Simulation summary

Sn replacing Ga near the interface of an amorphous Al2O3 layer on amorphous InGaZnO4 (2.5 Å into the amorphous InGaZnO4 from interface 2) was studied in TASK (remark: one site in one model; shallow levels aren't counted), where its equilibrium charge state over the entire bandgap of amorphous InGaZnO4 equals 1 e.